{"compound": "XeF2 adsorbed on fluorinated rutile TiO2(110), with 5.2 terminal F and 5.2 bridging F per nm²", "system": "coverage 0.87 per nm², intact", "method": "r²SCAN+rVV10", "remark": "the surface is metastable, as it has a lower form", "d_min(F_ads···Ti_surf), nonbonded [angstrom]": 3.41, "largest change in xenon-fluorine bond length on adsorption [angstrom]": 0.015}